Q: What does r2SCAN+SOC give for electrons in Mg3TiO2(BO3)2 [Pmc21] (remark: The electrons are so heavy that they may hop rather than move in bands, which the calculation assumes)?
A: The Seebeck coefficient α for a doping density of 1e+18/cm³ at 900 K is -789 μV/K, the Seebeck coefficient α for a doping density of 1e+19/cm³ at 900 K is -590 μV/K, the Seebeck coefficient α for a doping density of 1e+20/cm³ at 900 K is -392 μV/K and the Seebeck coefficient α for a doping density of 1e+21/cm³ at 900 K is -192 μV/K.

Task: estimate the r2SCAN result for Zn2SnGeAs4 [#82].
Answer: elastic tensor component C11 101 GPa, elastic tensor component C12 47.7 GPa, elastic tensor component C13 48.5 GPa, elastic tensor component C33 102 GPa, elastic tensor component C44 51.0 GPa and elastic tensor component C66 50.3 GPa